DFT results

ordered In0.5Al0.5P0.5As0.5 [Pmm2, no. 25], +3% [001] uniaxial strain
functional: PET-OMat-S (machine-learned potential)
energy relative to the unstrained cell: 4.257 meV/atom
uniaxial stress, positive in tension: 1.905 GPa

Ti2CrCoPt2Al2 [Pmmm, no. 47], +0.75% [100] uniaxial strain
functional: PET-OMat-S (machine-learned potential)
energy relative to the unstrained cell: 0.530 meV/atom
uniaxial stress, positive in tension: 1.579 GPa

HfNb3In2 [P1, no. 1], -3% biaxial strain parallel to (001)
functional: SevenNet-l3i5 (machine-learned potential)
energy relative to the unstrained cell: 16.74 meV/atom
mean in-plane stress, positive in tension: -4.724 GPa

B19 TiPt [Pmma, no. 51], -1% biaxial strain parallel to (100)
functional: MEAM (force field)
energy relative to the unstrained cell: 3.590 meV/atom
mean in-plane stress, positive in tension: -3.725 GPa